CdSiO3 (Cm) | GGA-PBE (remark: doubtful: the result may have an error that comes from the set-up or the analysis) | first-shell ⟨d⟩ at the Si site 1.841 Å
HfSiO4 (C2/m) | GGA-PBEsol | first-shell ⟨d⟩ at the Si site 1.877 Å
Si2SeCTe5 (P3m1) | rVV10 (remark: doubtful: the result may have an error that comes from the set-up or the analysis) | first-shell ⟨d⟩ at the Si site 2.926 Å
carborundum (SiC) (#6) | GGA-PBE | first-shell ⟨d⟩ at the Si site 2.007 Å